Computed values

PBE run on bcc Fe [Im-3m] finished: B_0 = 189 GPa [experiment: bulk modulus = 168 GPa (293 K)]
PBE run on NbSiC2 [P3m1] finished: B_0 = 194 GPa
r2SCAN run on B1 AsIn finished: B_0 = 72 GPa [experiment: bulk modulus = 40.6 GPa (rock-salt, high-pressure phase, extrapolated to zero pressure, EDXD)]
MACE-MPA-0 (machine-learned potential) run on CoGePtSi [Pm] finished: B_0 = 172 GPa
PET-OMat-S (machine-learned potential) run on NSiV2 [P4/mmm] (remark: not the ground state) finished: B_0 = 184 GPa
MACE-MPA-0 (machine-learned potential) run on O4RuTi [P21/c] finished: B_0 = 246 GPa
SevenNet-l3i5 (machine-learned potential) run on CNb2P2Ta [Cm] finished: B_0 = 225 GPa
PET-OMat-S (machine-learned potential) run on GeRu2Si [P21/m] finished: B_0 = 193 GPa